Calculated properties

HSE06 on r2SCAN geometries predicts that an O atom (bonded to 2 In and 1 Ga; 3.25 Å from the defect) at interstitial H (charge -1; as a hydroxyl; nearest metals Ga at 2.4 Å, In at 2.6 Å, In at 2.7 Å, In at 3.2 Å and In at 3.2 Å) in amorphous In-Ga-Zn oxide (In:Ga:Zn = 2:2:1) (remark: such values missed their lab check; a learned potential made the glass; metals trap two of the electrons, and in HSE06 such forms are almost never as stable as charge +1; includes a lasting rearrangement of the glass) has a ¹⁷O quadrupolar coupling constant C_Q of 3.83 MHz. r2SCAN with semicore states predicts that an O atom (bonded to 2 In, 1 Ga and 1 Zn at 1.91 to 2.35 Å) in underdense amorphous InGaZnO4 of density 5.24 g/cm³ (defect-free, quenched sample 2) (remark: such values missed their lab check; a learned potential made the glass) has a ¹⁷O quadrupolar coupling constant C_Q of 3.64 MHz. DFT-r2SCAN predicts that an O atom (bonded to 1 Ga and 2 Zn at 1.83 to 2.00 Å) in amorphous Ga-Zn-O with Ga:Zn = 1:5 (defect-free, quenched sample 2) (remark: such values missed their lab check; a learned potential made the glass) has a ¹⁷O quadrupolar coupling constant C_Q of 4.93 MHz and an EFG tensor asymmetry of 0.66. LAK on r2SCAN geometries predicts that an O atom (bonded to 1 Ga and 2 Zn at 1.84 to 1.97 Å) in amorphous Ga-Zn-O with Ga:Zn = 1:2 (defect-free, quenched sample 1) (remark: such values missed their lab check; a learned potential made the glass) has a ¹⁷O quadrupolar coupling constant C_Q of 3.81 MHz. DFT-r2SCAN predicts that an O atom (bonded to 3 In and 1 Ga; 3.97 Å from the defect) at interstitial H (charge +1; as a hydroxyl; nearest metals Zn at 2.4 Å, In at 2.5 Å, Ga at 2.5 Å, Ga at 2.5 Å and Zn at 2.6 Å) in amorphous oxide with a metal composition of In:Ga:Zn = 2:1:2 (remark: such values missed their lab check; a learned potential made the glass) has a ¹⁷O quadrupolar coupling constant C_Q of 2.67 MHz and an EFG tensor asymmetry of 0.57. r2SCAN with semicore states predicts that an O atom (bonded to 3 In at 2.03 to 2.08 Å) in amorphous In-Zn-O with In:Zn = 5:1 (defect-free, quenched sample 1) (remark: such values missed their lab check; a learned potential made the glass) has a ¹⁷O quadrupolar coupling constant C_Q of 4.88 MHz. DFT-r2SCAN predicts that an O atom (bonded to 1 In, 1 Ga and 1 Zn at 1.82 to 2.25 Å) in amorphous In-Ga-Zn oxide (In:Ga:Zn = 1:1:2) (defect-free, quenched sample 5) (remark: such values missed their lab check; a learned potential made the glass) has a ¹⁷O quadrupolar coupling constant C_Q of 5.56 MHz and an EFG tensor asymmetry of 0.35. DFT-r2SCAN predicts that an O atom (bonded to 1 Ga and 2 Zn; 3.48 Å from the defect) at an O vacancy holding one H (charge -1; as H on metal; the missing O was bonded to 2 Ga and 2 Zn; nearest metals Ga at 1.3 Å, Zn at 1.8 Å, Zn at 2.1 Å, Zn at 3.2 Å and Zn at 3.4 Å) in amorphous Ga-Zn-O with Ga:Zn = 1:1 (remark: such values missed their lab check; a learned potential made the glass; metals trap two of the electrons, and in HSE06 such forms are almost never as stable as charge +1) has a ¹⁷O quadrupolar coupling constant C_Q of 4.31 MHz and an EFG tensor asymmetry of 0.54. DFT-r2SCAN gives an O atom (bonded to 2 In, 1 Ga and 1 Zn; 2.88 Å from the defect) at interstitial H (charge +1; as a hydroxyl; nearest metals Ga at 2.7 Å, In at 2.8 Å, In at 2.8 Å, In at 2.8 Å and Zn at 2.9 Å) in amorphous oxide with a metal composition of In:Ga:Zn = 3:1:2 (remark: such values missed their lab check; a learned potential made the glass; includes a lasting rearrangement of the glass; the sign means little, as η is near 1) a ¹⁷O quadrupolar coupling constant C_Q of -3.74 MHz and an EFG tensor asymmetry of 0.94. r2SCAN with semicore states gives an O atom (bonded to 1 In and 3 Zn at 1.96 to 2.12 Å) in amorphous In-Zn oxide (In:Zn = 1:3) (defect-free, quenched sample 2) (remark: such values missed their lab check; a learned potential made the glass) a ¹⁷O quadrupolar coupling constant C_Q of 3.05 MHz. HSE06 on r2SCAN geometries predicts that an O atom (bonded to 1 In and 3 Zn; 2.59 Å from the defect) at interstitial H (charge -1; as a hydroxyl; nearest metals Zn at 2.3 Å, Zn at 2.4 Å, Zn at 2.4 Å, Zn at 2.5 Å and In at 2.8 Å) in amorphous In-Zn oxide (In:Zn = 1:5) (remark: such values missed their lab check; a learned potential made the glass; it may ionize in a larger cell; metals trap two of the electrons, and in HSE06 such forms are almost never as stable as charge +1) has a ¹⁷O quadrupolar coupling constant C_Q of -1.98 MHz. DFT-r2SCAN gives an O atom (bonded to 2 In and 1 Ga; 3.73 Å from the defect) at an O vacancy holding one H (charge -1; as H on metal; the missing O was bonded to 3 In and 1 Ga; nearest metals Ga at 1.7 Å, In at 1.8 Å, In at 2.5 Å, Ga at 3.6 Å and Ga at 3.7 Å) in amorphous In-Ga-O with In:Ga = 1:1 (remark: such values missed their lab check; a learned potential made the glass; metals trap two of the electrons, and in HSE06 such forms are almost never as stable as charge +1) a ¹⁷O quadrupolar coupling constant C_Q of 3.78 MHz and an EFG tensor asymmetry of 0.34.